Simulation summary

We ran rev-vdW-DF2 on the reaction Si2H6* + Cl* → SiH3SiH2* + HCl* on Si-terminated PtSi(011) (axes b < a < c) precovered with 6.3 Cl per nm² (slab cell with a surface area of 1.58 nm²) (remark: this method missed its lab check on clean surfaces' barriers; the barrier may be too high, as the path starts above the reactants' lowest state; the surface itself rearranges; the layer rearranges into a higher form than its reference, and a lower one may exist) and found that its reverse activation energy relative to the separately adsorbed products is 1.37 eV.
When the band of the O-H stretch of OH bonded to two Hf (the higher in wavenumber of 2 such; one mode per cell) at the reacting site before the step O-H* + O-HfCl3* → (O)2HfCl2* + HCl (earlier: HfCl4 binds at O-H and loses Cl as HCl) on amorphous HfO2 surface model (OH coverage = 6.7 nm⁻²) (1.2 nm² per periodic cell) is calculated with rev-vdW-DF2 (remark: not checked against measurements; one small patch, and a learned potential made the glass), the infrared intensity I_⊥ (per cell, field perpendicular to the surface plane) is 19 km/mol.
When gaseous SiCl3(SH) (name: trichloro(sulfanyl)silane) is calculated with G0W0@ωB97X-D3(BJ)//ωB97X-D3(BJ), the binding energy of occupied level 7 counted down from the HOMO, degenerate levels counted once is 15.6 eV and the binding energy of occupied level 8 counted down from the HOMO, degenerate levels counted once is 17.9 eV.
We ran PBE0-D3(BJ)//ωB97X-D3(BJ) on the gas-phase insertion Pt(CH3)3Cp + SiF2 → Pt(SiF2CH3)(CH3)2Cp (remark: the same calculation in ωB97M-V missed its lab check on activation energies; spin-contaminated) and found that its ΔH‡ (298 K, singlet path, vs. separated reactants) is 57.3 kJ/mol.
When V_As near the Al2O3/As-terminated GaAs(001) interface (3.6 Å into the GaAs from interface 1, the upper As-terminated (001) face of GaAs against Al2O3, at a site bonded to 4 Ga) is calculated with HSE06 (remark: one site in one model; a metastable level; the defect moves or rebonds away from this site; not converged with the cell's size; this method missed its lab check), the E_t − E_v (-2/-3), a-Al2O3 is 4.92 eV and the conduction band minimum of amorphous Al2O3 minus the (-2/-3) charge transition level is 0.52 eV.
We ran PBEsol on diffusion of Mo atoms in bulk Mo (remark: the same calculation in r2SCAN missed its lab check) and found that its migration barrier of the Mo self-interstitial is 0.03 eV.
We ran r2SCAN on an O atom (bonded to 2 In and 1 Ga; 3.60 Å from the defect) at interstitial H (charge -1; as a hydroxyl; nearest metals Ga at 2.7 Å, Ga at 2.7 Å, In at 2.8 Å, In at 2.8 Å and Ga at 3.2 Å) in amorphous oxide of In and Ga in the atomic ratio 3:1 (remark: such values missed their lab check; a learned potential made the glass; metals trap two of the electrons, and in HSE06 such forms are almost never as stable as charge +1; includes a lasting rearrangement of the glass) and found that its ¹⁷O QCC (C_Q) is 5.69 MHz and its quadrupole asymmetry parameter η is 0.54.
When the etch step (*C)2(*CF)CF + HF(g) → (*C)2CF2 + *CHF (HF breaking the C-C dimer bond) on diamond(100)(2×1) with a single F on every dimer atom (A_cell = 1.01 nm²) is calculated with HSE06-D3(BJ)//r2SCAN+rVV10 with a ωB97M-V cluster correction (remark: r2SCAN+rVV10 missed its lab check on barriers), the E(TS) − E(adsorbed reactants) is 6.74 eV, the barrier height relative to the separated reactants is 6.67 eV, the reverse activation energy is 0.92 eV and the overall barrier height (largest energy of any state relative to any preceding state) is 6.74 eV.
When a surface Ir atom (bonded to H and 9 Ir; 0.1 Å above the adsorbate-free surface's top heavy atom) beside intact adsorbed AlHMe2 on pristine Ir(111) (adsorbed at an areal density of 0.98/nm²) is calculated with PBEsol ΔSCF on r2SCAN+rVV10 geometries (remark: its lab check passed, but had no case like this; at best metastable, as a reacted form is lower), the Ir 4f7/2 BE (vs. E_F, one-point calibration to experiment) is 60.52 eV and the Ir 4f7/2 binding energy shift relative to the substrate peak is -0.28 eV.
We ran ωB97X-D3(BJ) on the product complex of the gas-phase protolysis Ir(hfac)(CO)2 + CH3OH → Ir(CH3O)(CO)2 + Hhfac (singlet; Hhfac: hexafluoroacetylacetone (enol), hfac: hexafluoroacetylacetonate) and found that its molar entropy at 298 K and 1 bar referenced to the isolated reactants is -171.0 J/(mol K) and its net charge of the first reactant fragment from Hirshfeld population analysis is 0.06 e.
We ran PBEsol on a single Ta adatom on TiN(111) with 1 ML of F occupying the sites of the next N layer (reactive adsorption included) (remark: the same calculation in r2SCAN+rVV10 missed its lab check; it reacts with the surface, and a lower structure may well be missing; an idealized termination) and found that its atomic binding energy to the surface, referenced to the atom in vacuum (positive if bound) is 4.68 eV.
When N-on-O substitutional defect near the amorphous HfO2/amorphous In3GaZn2O8 heterointerface (2.6 Å into the amorphous In3GaZn2O8 from interface 1, at a site bonded to 3 In + 1 Zn, Fermi level at the VBM of amorphous In3GaZn2O8, against N2 molecules and O2 molecules) is calculated with HSE06 (remark: one site in one model; includes a wider rearrangement of the stack; not checked against measurements), the formation energy, charge state +2 is 1.68 eV and the formation energy, charge state +1 is 3.23 eV.
We ran r2SCAN on the point defect K_i in B-niobium pentoxide (#15) and found that its minimum K–O interatomic distance in charge state +1 is 2.23 Å.
We ran r2SCAN+rVV10 on I/Ge(100), coverage 6.3 I nm⁻², adsorbed on the clean p(2×2) buckled-dimer reconstruction (1.28 nm² slab cell) (remark: from a provisional projection) and found that its mean ICOHP of the intact Ge–Ge back bonds before modification, for surface Ge bonded to 1 I of the added atoms is -4.86 eV and its mean ICOHP of remaining germanium–germanium back bonds after the modification at surface Ge attached to 1 added I is -4.93 eV.
We ran RPBE//r2SCAN+rVV10 on the reaction In* + F* + NH3(g) → In(NH2)* + HF(g) at a top In atom (originally bonded to 3 O and 3 F) on surface-fluorinated bixbyite In2O3(111) (F coverage: 3.4 atoms/nm²) (1.78 nm² slab cell) (remark: not checked against measurements) and found that its energy change on ligand uptake is 0.63 eV.
We ran LDA on oxygen-doped wurtzite AlN (6.25% of the anion sites) with 2.08% compensating cation vacancies ((0001) film at 0% biaxial strain, Al47N45O3 cell, uniform polarization reversal through the layered hexagonal structure) (remark: the same calculation in r2SCAN+rVV10 missed its lab check; real films switch at far lower fields) and found that its intrinsic coercive field from the maximum slope of the switching path, forward is 36.6 MV/cm and its backward-switching intrinsic E_c, from the steepest gradient of the energy–polarization path is 36.5 MV/cm.